DFT results

## tetragonal Cs₂PdH₄ (space group P4₂/mnm), holes
HSE06 + spin-orbit coupling results
remark: The holes are so heavy that they may hop rather than move in bands, which the calculation assumes
Seebeck coefficient α for a doping density of 1e+18/cm³ at 600 K: 858 μV/K
Seebeck coefficient α for a doping density of 1e+19/cm³ at 600 K: 660 μV/K
Seebeck coefficient α for a doping density of 1e+20/cm³ at 600 K: 461 μV/K
Seebeck coefficient α for a doping density of 1e+21/cm³ at 600 K: 262 μV/K

## hexagonal Co₃Ru (space group P6₃/mmc)
r²SCAN + spin-orbit coupling results
MAE density: -0.77 MJ/m³
E_MCA: -0.056 meV per magnetic atom

## cubic In₄As₃P (space group P4̄3m), Ni_In, defect formation energy minimized over growth conditions
r²SCAN+rVV10 with HSE06 band edges results
remark: further charges may be stable
midgap formation energy: 2.06 eV

## K2TiO3 (space group Cmcm), Ba on K's site, in the growth that favours it most
r²SCAN with HSE06 band edges results
remark: further charges may be stable
E_form at the VBM (q = 0): 0.59 eV